DFT results

| Compound | Symmetry | System | Theory | Result |
|---|---|---|---|---|
| MgZnS2 | I-42d | temperature: 300, mass of: Zn, mass: 24.3 | Boltzmann equation in the hybrid HSE06, with Zn's mass set to 24.3 | average lattice thermal conductivity at 300 K from the Boltzmann transport equation (HSE06, mass of one element changed) 31.78 W/m·K; maximum directional κ_lat at T = 300 K from the phonon BTE with HSE06 force constants and an artificial mass for one element 32.48 W/m·K; phonon thermal conductivity κph in the lowest-κ direction at 300 K, from the Boltzmann equation with the HSE06 hybrid functional and a modified mass for one element 31.43 W/m·K; phonon thermal conductivity anisotropy (highest/lowest direction) at 300 K from the Boltzmann equation in HSE06, with mass substitution on one element 1.03; average isotopically pure lattice thermal conductivity at 300 K (BTE, HSE06, atomic mass of one element changed) 33.24 W/m·K; mean relative phonon linewidth at 300 K (BTE, HSE06, one element's mass changed) 0.65 % |
| half-Heusler SnPtHf | - | - | r2SCAN | formation energy per atom -1.08 eV per atom |